Computed values

crystal, symmetry, system, theory, remark, density of states within about 0.4 eV of the Fermi energy [states/eV per atom]
ZrTi4VN6, P1, "neutral N vacancy (next to 5 Ti and 1 V), 36 atoms/cell", r2SCAN, -, 0.435
MgCd2, Fmmm, -, TM, -, 0.357
MgRuAs, Pnma, "neutral N interstitial, 24 atoms/cell", r2SCAN, -, 0.392
La2Au4Al3Si, P-4m2, "neutral Si-on-Au antisite (site 1 of 3), 30-atom cell", r2SCAN, -, 0.404
Ta2W3C5, P-6m2, "neutral Ta vacancy, 40 atoms/cell", HSE06, -, 0.276
Au7Ag2, P-31m, "neutral Ag vacancy, 27 atoms/cell", r2SCAN, doubtful, 0.325
Nb2CN, Cmc21, "neutral C-on-N antisite defect, 32 atoms/cell", optPBE-vdW, -, 0.570
NiGeP3, Cc, -, r2SCAN, -, 0.299
TaMoS2Te2, -, "W atom occupying a Ta lattice site in a sheet, on 1 of 6 sublattice sites", HSE06, -, 0.310
Pt3Al, I4/mcm, "Mg substituting for Al, 25% Mg", HSE06, -, 0.506
Ge7Si4C, Cm, "neutral Ge-on-Si antisite defect (site 4 of 4), 36 atoms/cell", r2SCAN+SOC, -, 0.066
AgCuAl6, Fm-3m, -, WC, doubtful, 0.387